Computed values

Calculations on the sublimation 1/2 Zn2(C5H11N2)4(s) → ZnC10H22N4(g) (C5H11N2 has SMILES C=C(C)[N-]N(C)C) (molecular solid, space group P21, 2 formula units in the primitive cell) with r2SCAN-D4//rev-vdW-DF2 (remark: the same calculation in rev-vdW-DF2 missed its lab check on differences between like compounds) yield a static sublimation energy (no vibrations) of 149.2 kJ/mol and a sublimation enthalpy at 298 K (estimated as the static energy minus 2RT) of 144.2 kJ/mol. Calculations on the C54 TiSi2 (011) twin boundary with Ag substituting for Ti (solute loading 0.88 atoms nm⁻², a the shortest axis, c the longest) with r2SCAN meta-GGA yield a shortest Ag-Si distance of 2.74 Å, a shortest Ag-Ti distance of 3.09 Å, a Bader charge of the Ag solute of -0.16 e and an expansion normal to the boundary, relative to the clean one of 0.02 Å. Calculations on the reaction O2* → 2 O* on Si-terminated Mo5Si3(110) with harmonic transition-state theory on rev-vdW-DF2 (remark: this method missed its lab check on barriers; it probably has a faster way to split) yield a log10 of the forward rate constant in s⁻¹ (200 °C) of 12.9, a log10 of the forward rate constant in s⁻¹ (300 °C) of 13.0, a log10 of the forward rate constant in s⁻¹ (400 °C) of 13.1, a log10 of the backward rate constant in s⁻¹ (300 °C, per site at unit coverages) of -25.1 and a log10 of the reaction probability per collision from the gas (300 °C) of 0.0. With RPBE-D3//r2SCAN+rVV10, we obtain for MoCl5 on AlN(0001) where each top Al atom carries either NH2 (three in four) or NH3 (one in four) (coverage 1.00 per nm², reacted: split into MoNH2Cl4 (with NH2 from the surface, unbound) and Cl (on Al), 1 Mo-Cl bond opened) (remark: not checked against measurements; the slab has an unscreened polarization field; other products may be lower) a reactive adsorption energy from the gas (negative if exothermic) of -1.57 eV. With r2SCAN+rVV10, we obtain for the band of the antisymmetric Si-C stretch of CH3 bonded to Si (mixed with the skeletal bend at Si bonded to two C and two O; rock of CH3 bonded to Si; one mode per cell) at the reacting site after the step O-H* + O-SiMe2(NMe2)* → (O)2SiMe2* + HNMe2 (earlier: SiMe2(NMe2)2 binds at O-H and loses NMe2 as HNMe2) on amorphous SiO2 with 4.1 OH/nm² (1.5 nm² supercell) (remark: not checked against measurements; one small patch, and a learned potential made the glass; the product may have lower forms) an infrared intensity (per cell, field normal to the surface) of 17 km/mol. Calculations on the gas-phase ligand exchange Rh(cod)Cp + Al(CH3)3 → Rh(CH3)(cod) + Al(CH3)2Cp (cod: 1,5-cyclooctadiene) with PBE0-D3(BJ)//ωB97X-D3(BJ) (remark: not checked against measurements) yield a transition-state enthalpy at 298 K (relative to the separated reactants, singlet path, step 1 of 2) of 59.1 kJ/mol. With ωB97X-D3(BJ), we obtain for gaseous CuF2 (name: copper difluoride) a Hirshfeld charge on the Cu atom of 0.85 e, a Hirshfeld charge on each F atom of -0.43 e, a Hirshfeld spin population on the Cu atom of 0.89 and a Hirshfeld spin population on each F atom of 0.06. With ωB97X-D3(BJ), we obtain for the product complex of the vapor-phase ligand redistribution TaCl5 + Zn(C2H5)2 → Ta(C2H5)Cl4 + Zn(C2H5)Cl (spin singlet) an entropy at 298 K and 1 bar relative to the separated reactants of -168.0 J/(mol K), a Cl-Zn distance (shorter additional bond between the two reactants) of 2.42 Å, a Cl-Zn Mayer bond order (shorter additional bond between the two reactants) of 0.40, a Cl-Zn distance (longer additional bond between the two reactants) of 2.47 Å, a Cl-Zn Mayer bond order (longer additional bond between the two reactants) of 0.34 and a total Hirshfeld charge on the first reactant's atoms of -0.10 e. With LAK on r2SCAN geometries, we obtain for a Zn atom (bonded to 4 O at 1.94 to 2.04 Å) in amorphous InGaZnO4 (cooled at 270 K/ps) (defect-free, quenched sample 5) (remark: such values missed their lab check; a learned potential made the glass) a quadrupole coupling C_Q of ⁶⁷Zn of 26.7 MHz. With DFT (PBEsol), we obtain for anti-site disordering in Al3V [I4/mmm] (D0₂₂ long-range order S = 0.75, where S = 1 is the ordered compound and S = 0 the random solid solution) a typical distance from V to the nearest V of 2.81 Å, a typical distance from V to the nearest Al of 2.64 Å and a typical distance from Al to the nearest Al of 2.66 Å. With r2SCAN meta-GGA, we obtain for a Ga atom (bonded to 4 O; 3.70 Å from the defect) at an O vacancy (charge 0; the missing O was bonded to 2 Ga and 2 Zn; nearest metals Ga at 1.4 Å, Ga at 1.6 Å, Zn at 2.1 Å, Zn at 2.6 Å and Ga at 3.4 Å) in amorphous Ga-Zn-O with Ga:Zn = 2:1 (remark: such values missed their lab check; a learned potential made the glass) a quadrupole coupling C_Q of ⁷¹Ga of 30.0 MHz and a field-gradient asymmetry η of 0.49. With r2SCAN+rVV10, we obtain for ZrO2 with the tetragonal P42/nmc structure (-2% biaxial strain relative to the polar phase's (101) plane, lowest-energy orientation for this phase) (remark: not checked against measurements) a calculated band gap of 4.63 eV. With r2SCAN meta-GGA, we obtain for Mg-doped wurtzite ZnO with Mg on 66.7% of cation sites (0 GPa, Mg32Zn16O48 quasirandom supercell, single configuration) (remark: the same calculation in r2SCAN+rVV10 missed its lab check) an optical permittivity perpendicular to c of 3.16 and an optical permittivity along c of 3.23. Calculations on substitutional Mg on the Ga site at the 180° domain wall lying in the (10-10) plane of wurtzite GaN (zigzag IDB* wall, defect charge q = -1, A_wall = 99 Å² per defect, flat-wall switching path) with r2SCAN+rVV10 (remark: not checked against measurements; uncorrected for its images' field, which can attract the wall) yield a barrier for the wall to step through the defect (easier direction) of 3.376 eV, a barrier for the wall to step through the defect (harder direction) of 3.570 eV, a highest overall climb for the wall to pass the defect (easier direction) of 3.561 eV and a highest overall climb for the wall to pass the defect (harder direction) of 3.570 eV. Calculations on gaseous IrCp(OH2)⁺ (doublet, cation of: aqua(cyclopentadienyl)iridium) with ωB97X-D3(BJ) yield a Hirshfeld charge on the Ir atom of 0.26 e, a Hirshfeld charge on the cyclopentadienyl ligand of 0.41 e, a Hirshfeld charge on the aqua ligand of 0.33 e, a Hirshfeld spin population on the Ir atom of 0.76, a Hirshfeld spin population on the cyclopentadienyl ligand of 0.22 and a Hirshfeld spin population on the aqua ligand of 0.03. With RPBE ΔSCF on r2SCAN+rVV10 geometries, we obtain for a C atom (in C5MoO5; bonded to O and Mo, and to 3 Mo of the surface) of reacted Mo(CO)6 (split into C5MoO5 (on Mo and O) and CO (on Mo)) on Mo(110) with half a monolayer of O adsorbed at three-fold hollows in a (2×1) pattern (adsorption density 0.89 nm⁻²) (remark: its lab check passed, but had no case like this; other products may be lower) a core-level C 1s binding energy (from the Fermi level, calibrated to one measured line) of 284.76 eV. Calculations on wurtzite AlN alloyed with Zn and Ti at 4.17% and 4.17% of the cation sites, respectively (0 GPa, Al44Zn2Ti2N48 quasirandom supercell, single configuration) with DFT (PBEsol) yield a longitudinal sound speed along c at open circuit of 10.28 km/s. With DFT-LDA, we obtain for graphitic-like hexagonal GaN (planarity enforced) with all-Sc cation columns along c making up 33.3% of the cation sites (supercell of Ga32Sc16N48, σij = 0 for all components) a lattice constant a of 3.424 Å and a lattice constant c of 4.488 Å. With TASK, we obtain for a Si dangling bond (backed by two N and one O) with As in place of the Si near the interface of SiO2 on Si3N4 (d_int = 0.7 Å (in a-Si3N4, from interface #2)) (remark: one site in one model; shallow levels aren't counted) a stable charge with the Fermi level at the VBM of amorphous Si3N4 of 0.00 e and a stable charge with the Fermi level at the CBM of amorphous Si3N4 of -2 e. With ωB97M-V//ωB97X-D3(BJ), we obtain for gaseous Co(SiH3)(CO)4 (name: tetracarbonyl(silyl)cobalt) a change in the cation's energy on relaxing from the neutral's geometry of -0.89 eV and a change in the anion's energy on relaxing from the neutral's geometry of -0.67 eV. With DFT-LDA, we obtain for wurtzite AlN with Mg on 16.7% of the cation sites and Ti on 16.7% of the cation sites (stress-free, one quasi-random Al32Mg8Ti8N48 cell, lowest unconstrained path found for polarization reversal in 48 formula units) (remark: not checked against measurements) a switching barrier of 67.6 meV per formula unit. With r2SCAN on r2SCAN+rVV10 geometries, we obtain for the reaction Si-CH3 + HF → Si-F + CH4 of one molecule with one Si-CH3 bond in carbon-doped oxide (SiCOH) with one CH3 per Si (amorphous Si22C22O33H66 model) (for one representative 1.84 Å Si–C bond, attacked Si coordinated by 3 O and 1 C, leaving C by 3 H and 1 Si, at 110°, 111° and 113° to the breaking bond) (remark: the same calculation in r2SCAN+rVV10 missed its lab check on reaction energies; the glass is a bond-switching model) a reaction energy (from the free gas and the empty glass, with the by-product removed to the gas, negative if favourable) of -1.70 eV. Calculations on monoclinic Hf0.5Zr0.5O2, space group P21/c, doped with neodymium (18.8% of cation sites) and containing 4.69% compensating oxygen vacancies (0 GPa, Hf13Zr13Nd6O61 quasirandom supercell, single configuration) with DFT (PBEsol) (remark: a more distorted form of the stress-free monoclinic phase is lower) yield a mean static permittivity (at fixed strain) of 19.5, a lowest principal static permittivity (at fixed strain) of 17.1, a middle principal static permittivity (at fixed strain) of 20.2 and a highest principal static permittivity (at fixed strain) of 21.3. Calculations on gaseous TiCl(NH2)2 (name: diamidochlorotitanium) with CCSD(T)//ωB97X-D3(BJ) (remark: not checked against measurements; a large triples correction) yield a vertical ionization energy of 7.30 eV. With r2SCAN meta-GGA, we obtain for a copper-on-molybdenum substitution (Cu_Mo) in MoC [P-6m2] a Bader charge of Cu of 0.49 e, a magnetic moment of Cu of 0.0 μB, a relaxation volume of -0.9 Å³, a shortest Cu-C distance of 2.28 Å and a shortest Cu-Mo distance of 2.76 Å. With r2SCAN meta-GGA, we obtain for N on O's site in a stack of monoclinic ZrO2(010) between TiN(001) electrodes with 5.5 more O per nm² (0.7 angstrom from the electrode's outer atomic plane at interface no. 1, bonding partners 1 Ti and 2 Zr, 9.2×10¹³ per square centimetre) (remark: one site in one model; the defect moves or rebonds away from this site; includes another atom's leaving its site) a number of Bader electrons that the electrode gains from the defect of 0.12, a length of the N atom's shortest bond, to N of 1.36 Å and a Bader charge of the N atom of -0.96 e. Calculations on the reaction CoCp(CO)* → Co(CO)* + (Cp)* on Al/Co-terminated CoAl(110) with r2SCAN+rVV10//rev-vdW-DF2 (remark: this method puts whole depositions too far uphill; the energy of spin polarization is rev-vdW-DF2's; the slab's lower magnetic state isn't used) yield a reaction energy (each species adsorbed separately) of 1.14 eV. With r2SCAN+rVV10//rev-vdW-DF2, we obtain for the reaction Al(CH3)ClF* → Al(CH3)Cl* + F* on Al-terminated Al3Ta(110) (remark: the same calculation in rev-vdW-DF2 missed its lab check; the top lies below the separated reactants or products) an activation barrier from the adsorbed reactant of 0.69 eV and an energy of the transition state relative to the gas-phase reactant of -1.57 eV. With TASK on r2SCAN geometries, we obtain for Si3Ge (P-4m2) doped with antimony to 2.5×10²⁰ cm⁻³ (0.694% of the silicon sites) (ordered alloy, periodic array of neutral dopants, site beside 2 Si and 2 Ge, at the undoped r2SCAN lattice, site symmetry mm2, no spin-orbit coupling) (remark: not checked against measurements; another form is close in energy, and other methods may prefer it) a shift of the valence band edge on doping (aligned at the host's cores) of -0.014 eV, a spectral weight kept by the valence band edge of 99 %, a share of the valence band edge on Sb of 0.7 %, a shift of the conduction band edge on doping (aligned at the host's cores) of -0.038 eV, a spectral weight kept by the conduction band edge of 100 % and a share of the conduction band edge on Sb of 1.3 %. Calculations on Si3Ge (P-4m2) doped with boron to 1.9×10²⁰ cm⁻³ (1.56% of the germanium sites) (long-range-ordered alloy, regularly spaced neutral dopants, constrained to the pristine r2SCAN cell, no SO coupling) with r2SCAN meta-GGA (remark: the same calculation in HSE06 missed its lab check) yield an optical effective mass along c (undoped host with as many holes in rigid bands) of 0.312 m_e and an optical effective mass perpendicular to c (undoped host with as many holes in rigid bands) of 0.317 m_e. With optB88-vdW//rev-vdW-DF2, we obtain for the reaction SiH2Cl2* → SiHCl2* + H* on Si-terminated HfSi(210) (axes b < c < a) (remark: not checked against measurements) a reaction energy (each species adsorbed separately) of -0.20 eV. Calculations on the reaction In-O + H2O → In-OH + H-O of one molecule with one In-O bond in non-crystalline In2O3 (attack at In 5-fold coordinated by O, leaving O 3-fold coordinated by In at 90° and 143° to the reacting bond, one 2.07 Å bond chosen for low TS and product energies) with PBE0-D3(BJ) on r2SCAN+rVV10 geometries (remark: barely checked against measurements; a learned potential made the glass; other bonds change too; probably about 0.2 eV too low, to judge by coupled cluster on molecules; the search is unsure in glasses with a metal; includes the molecule's move from another atom, where it may react more easily; the attacked bond doesn't fully break; a higher saddle may lie on the way) yield an activation barrier (from the molecule's lowest state beside the bond) of 0.07 eV.